Simulation summary

[r2SCAN] L12 Co3Ta, under biaxial strain of +0.8% in the (111) plane: electronic DOS in a window of about ±0.2 eV centered on the Fermi energy = 0.702 states/eV per atom, avg. Fermi velocity vF = 2.948 10⁵ m/s, strain energy Es = 2.732 meV/atom, mean in-plane stress (negative in compression) = 4.568 GPa
[SG4] AlC2N2Nb3 (space group P3m1): electronic DOS in a window of about ±0.2 eV centered on the Fermi energy = 0.512 states/eV per atom
[PBEsol] C2MoW (space group P6_3/mmc): electronic DOS in a window of about ±0.2 eV centered on the Fermi energy = 0.271 states/eV per atom
[WC] AgRh5 (space group P4/mmm), 4 GPa: electronic DOS in a window of about ±0.2 eV centered on the Fermi energy = 1.301 states/eV per atom